Calculated properties

trigonal Ca2O3Zn (space group P-3m1)
functional: DFT-PBEsol
average volume per atom: 12 Å³/atom

cubic Al4LuNb (space group F-43m)
functional: MACE-MPA-0 (machine-learned potential)
average volume per atom: 17 Å³/atom

orthorhombic Al2Cu2MgNiZr3 (space group Amm2)
functional: AM05
N(E) within ~0.2 eV of E_F: 0.682 states/eV per atom

rhombohedral Cl6HgSn (space group R-3)
functional: DFT (r2SCAN)
remark: without LO-TO splitting
top zone-centre optical mode: 307 1/cm

montroydite (HgO) (space group Pnma), +2% biaxial strain in the (001) plane, other dimensions held
functional: GW (G₀W₀@r²SCAN)
theoretical direct band gap: 3.068 eV

KNbO3 (space group P4mm), -3% uniaxial strain along [001]
functional: hybrid DFT (HSE06)
remark: doubtful: two programs disagree under PBEsol
lowest q = 0 optical phonon frequency ν_opt (minus sign if imaginary): -187.8 1/cm

tetragonal AsCa2PRb2 (space group P4mm)
functional: DFT-PBEsol
B_0: 24 GPa

monoclinic Al4AsBi2Sb (space group P2/m), at 1.5 GPa
functional: PET-MAD-S 1.6 (machine-learned potential)
average volume per atom: 23 Å³/atom